First-principles data

| compound | symmetry | system | theory | remark | result |
|---|---|---|---|---|---|
| reactant complex of the gas-phase ligand exchange Ni(acac)2 + SiH3N(CH3)2 → Ni(N(CH3)2)(acac) + SiH3OC(CH3)(CHC(CH3)(O)) | - | triplet; acac: acetylacetonate | PBE0-D3(BJ)//ωB97X-D3(BJ) | not checked against measurements; a ground state's spin is unsure | enthalpy at 298 K relative to the separated reactants -68.5 kJ/mol |
| surface-hydroxylated α-Al2O3(0001) with bridge-bonded OH at an areal density of 15.3 nm⁻² | - | band of the O-H stretch of OH bonded to two Al (one mode per cell) at the reacting site before the step O-SiMe3* + TiCl4 → O-TiCl3* + SiMe3Cl (earlier: SiMe3(NMe2) binds at O-H and loses NMe2 as HNMe2), in-plane cell area of 1.4 nm² | DFT (PBEsol) | such values missed their lab check in r2SCAN+rVV10 | harmonic wavenumber 3671 cm-1 |
| surface reaction SiH2I2* → SiHI2* + H* on silicon-terminated tetragonal MoSi2(112) precovered with 1.8 C6H6/nm² | - | in-plane cell area 1.65 nm² | RPBE//rev-vdW-DF2 | - | energy of the transition state relative to the gas-phase reactant 0.80 eV |
| the reaction Ti(N(CH3)2)Cl* → TiCl* + N(CH3)2* on Si/Ti-terminated Ti5Si3(0001) | - | - | harmonic transition-state theory on optB88-vdW//rev-vdW-DF2 | the same calculation in rev-vdW-DF2 missed its lab check on barriers; the program warned about an electronic state | log10 of the forward rate constant in s⁻¹ (200 °C) 7.0; log10 of the forward rate constant in s⁻¹ (300 °C) 8.0; log10 of the forward rate constant in s⁻¹ (400 °C) 8.7; log10 of the backward rate constant in s⁻¹ (300 °C, per site at unit coverages) 8.9 |
| CuAu-ordered GaAlAs2 | P-4m2 | Co on Ga's site, an ordered alloy, with the pure elements as reservoirs | r2SCAN with HSE06 band edges | not checked against measurements | formation energy with Fermi level in mid gap 1.39 eV; most stable charge with Fermi level in mid gap -1 e |
| Be-doped GaAlAs2 (P-4m2, 3.12% of Al sites substituted, 3.4×10²⁰ cm⁻³) | - | chemically ordered alloy, periodic neutral impurities, r2SCAN lattice of the undoped host, spin-orbit coupling neglected | TASK on r2SCAN geometries | not checked against measurements | Fermi level below the valence band edge (undoped host with as many holes in jellium) 0.126 eV |
| reaction Co(iPr-amd)2(g) + 6 HCHO(g) → Co(s) + 6 C2H2(g) + 4 HCN(g) + 6 CO(g) + 15 H2(g) | - | iPr-amd: N,N'-diisopropylacetamidinate | ωB97M-V with measured sublimation enthalpies | this method missed its lab check | reaction enthalpy at 298 K 22.21 eV |
| HfO2 (amorphous, 6.7 surface OH per nm²) | - | surface O atom (bonded to H and Hf, and to Si of the adsorbate; donating an H bond to Cl; 0.1 Å below the adsorbate-free surface's top heavy atom; one of 2 alike) beside intact adsorbed Si2Cl6, at a coverage of 0.84/nm² | PBEsol ΔSCF on r2SCAN+rVV10 geometries | its lab check passed, but had no case like this; one small patch, and a learned potential made the glass; at best metastable, as a reacted form is lower | core-level O 1s binding energy (from the vacuum level of the adsorbate-free surface, calibrated to one measured line) 536.71 eV; core-level O 1s binding-energy shift (relative to the substrate's own line) 2.19 eV |
| B3 aluminum antimonide | - | point defect Co_Al, RTA at 300 K, q = -1, S = 3/2, n_def = 1×10²⁰ cm⁻³, without phonon–carrier scattering | r2SCAN + T-matrix and Boltzmann transport | this method missed its lab check on dopants that give free carriers; the defect's scattering is probably a little low; leaves out scattering by the defect's spin or reorientation | phonon frequency (below which 50% of the heat is carried) 1.7 THz; phonon mean free path (below which 50% of the heat is carried) 270 nm |
| bare TiC(100) | - | ordered monolayer of the carboxylic acid C5H10O2 (R-COOH → RCOO* + ½ H2, R = butyl) | r2SCAN+rVV10 on rev-vdW-DF2 geometries | this kind of calculation missed its lab check | packing density with the lowest energy per molecule (out of 3.57, 4.29 and 5.36) 3.57 molecules/nm² |
| Nb-doped KTaO3 perovskite (1 Nb replacing Ta per 8 f.u.) | - | R3m, cell relaxed at zero pressure | HSE06 on r2SCAN+rVV10 geometries | not checked against measurements | theoretical band gap 3.47 eV |
| orthorhombic MgZnO2 (Pmc2₁) doped with Ge at 3.12% of the Zn sites, i.e. 6.6×10²⁰ Ge per cm³ | - | ordered alloy, periodic array of neutral dopants, at the undoped r2SCAN lattice, site symmetry m | r2SCAN meta-GGA | not checked against measurements; another form is close in energy, and other methods may prefer it | lattice strain along a if the cell were freed -0.054 %; lattice strain along b if the cell were freed 0.019 %; lattice strain along c if the cell were freed 0.421 %; linear lattice strain per dopant density 1.95 Å³; theoretical change in the band gap from the dopants' lattice strain alone -0.019 eV |